Simulation summary

When the Al2NP(11-20) surface (P3m1) (8.7 Å slab) is calculated with r2SCAN+rVV10, the E_vac − E_CBM is 3.73 eV.

We ran PBEsol on Ga3Al2As2Sb3 (Cm) and found that its cell parameter a is 7.284 angstrom, its length of lattice vector b is 21.04 angstrom and its c lattice constant is 4.216 angstrom.

We ran r2SCAN+rVV10 on a neutral Se vacancy in TiZrS2Se2 (P-3m1) (24-atom cell, from the pure elements) and found that its formation energy E_f is 3.41 eV.

We ran PBE+D3(BJ) on a Bi_{S} center in 3R-Ta2CS2 (1 out of 14) and found that its electronic DOS in a window of about ±0.4 eV centered on the Fermi energy is 0.265 states/eV per atom.

When LiCo3Fe3Si3Ge (R3m) is calculated with rSCAN (remark: doubtful: it includes the strain energy of another functional's geometry), the energy of mixing ΔE_mix (reference states: LiCo3Fe3Ge4 and LiCo3Fe3Si4, both in space group R3m) is 4.258 meV atom⁻¹.

We ran PBE+D3(BJ) on a 2D sheet of BiSbS3 (C2/m) (1-layer) and found that its E_vac − E_CBM is 5.18 eV.

We ran AM05 on a (11-20)-oriented surface of CuNbO3 (copper niobium oxide) (R-3c) (5.1 Å slab) and found that its ionization potential is 5.61 eV.

When In5As3Sb2 (R3m) is calculated with PBEsol, the cell parameter a is 4.428 angstrom, the c lattice constant is 54.22 angstrom, the calculated density is 5.639 g/cm³, the average nearest-neighbour interatomic distance is 2.671 angstrom and the minimum distance between any two atoms is 2.631 angstrom.